DFT results

formula, system, method, remark, result
clean β-Si3N4(0001) surface, "surface Si atom (bonded to 3 N, and to O of the adsorbate; 0.3 Å below the adsorbate-free surface's top heavy atom) beside intact adsorbed H2O2, surface coverage 0.67 nm⁻²", HSE06 ΔSCF on r2SCAN+rVV10 geometries, "its lab check passed, but had no case like this; the surface is metastable, as it has a lower form; at best metastable, as a reacted form is lower", "core-level Si 2p3/2 binding energy (from the vacuum level of the adsorbate-free surface, calibrated to one measured line) 107.36 eV; core-level Si 2p3/2 binding-energy shift (relative to the substrate's own line) 0.55 eV"
"TiSi2(001) (Strukturbericht C54, clean surface)", "surface Si atom (bonded to Si and 4 Ti, and to Ga of the adsorbate; level with the adsorbate-free surface's top heavy atom) beside reacted GaCl3 (split into Ga (on Si) and 3 × Cl (on Ti)), surface coverage 0.64 nm⁻²", r2SCAN ΔSCF on r2SCAN+rVV10 geometries, "its lab check passed, but had no case like this; the thin slab distorts; the surface is metastable, as it has a lower form; other products may be lower", "core-level Si 2p3/2 binding energy (from the Fermi level, calibrated to one measured line) 99.08 eV; core-level Si 2p3/2 binding-energy shift (relative to the substrate's own line) 0.11 eV; initial-state part of the Si 2p3/2 shift (relative to the substrate's own line) 0.28 eV; final-state (screening) part of the Si 2p3/2 shift (relative to the substrate's own line) -0.17 eV"
"Si(100)-(2×1), with one H on each dimer atom", "surface Si atom (bonded to 4 Si, and to Cu of the adsorbate; 1.1 Å below the adsorbate-free surface's top heavy atom) beside the adsorbed product of the step Si-H* + Cu(dmap)2 → Si-Cu(dmap)* + Hdmap (dmap = 1-dimethylamino-2-propoxo), coverage 0.85 per nm²", HSE06 ΔSCF on r2SCAN+rVV10 geometries, "its lab check passed, but had no case like this; the product may have lower forms", "core-level Si 2p3/2 binding energy (from the vacuum level of the adsorbate-free surface, calibrated to one measured line) 104.13 eV; core-level Si 2p3/2 binding-energy shift (relative to the substrate's own line) 0.22 eV"
Si0.5Ge0.5(100)-(2×1):H with one H per dimer atom, "surface Si atom (bonded to Si and 2 Ge, and to Ti of the adsorbate; 0.1 Å above the adsorbate-free surface's top heavy atom) beside the adsorbed product of the step Si-H* + Ti(NMe2)4 → Si-Ti(NMe2)3* + HNMe2, surface coverage 0.82 nm⁻²", r2SCAN ΔSCF on r2SCAN+rVV10 geometries, "its lab check passed, but had no case like this; one random arrangement of the alloy; the product may have lower forms", "core-level Si 2p3/2 binding energy (from the vacuum level of the adsorbate-free surface, calibrated to one measured line) 103.54 eV; core-level Si 2p3/2 binding-energy shift (relative to the substrate's own line) -0.41 eV; initial-state part of the Si 2p3/2 shift (relative to the substrate's own line) -0.42 eV; final-state (screening) part of the Si 2p3/2 shift (relative to the substrate's own line) 0.01 eV"
alpha-quartz SiO2(0001) bearing 9.7 geminal silanol groups per square nanometer, "Si atom (in Cl5Si2; bonded to 3 Cl and Si) of the adsorbed product of the step O-H* + Si2Cl6 → O-Si(SiCl3)Cl2* + HCl (SiCl3 = trichlorosilyl), surface coverage 0.70 nm⁻²", r2SCAN ΔSCF on r2SCAN+rVV10 geometries, "its lab check passed, but had no case like this; the product may have lower forms", "core-level Si 2p3/2 binding energy (from the vacuum level of the adsorbate-free surface, calibrated to one measured line) 108.63 eV; core-level Si 2p3/2 binding-energy shift (relative to the substrate's own line) -0.06 eV; initial-state part of the Si 2p3/2 shift (relative to the substrate's own line) 0.63 eV; final-state (screening) part of the Si 2p3/2 shift (relative to the substrate's own line) -0.69 eV"
bare 4H-SiC(11-20), "surface Si atom (bonded to 3 C, and to N of the adsorbate; level with the adsorbate-free surface's top heavy atom) beside intact adsorbed SiMe3(NMe2), coverage 0.93 per nm²", r2SCAN ΔSCF on r2SCAN+rVV10 geometries, "its lab check passed, but had no case like this; at best metastable, as a reacted form is lower", "core-level Si 2p3/2 binding energy (from the vacuum level of the adsorbate-free surface, calibrated to one measured line) 105.77 eV; core-level Si 2p3/2 binding-energy shift (relative to the substrate's own line) 0.24 eV; initial-state part of the Si 2p3/2 shift (relative to the substrate's own line) 0.13 eV; final-state (screening) part of the Si 2p3/2 shift (relative to the substrate's own line) 0.11 eV"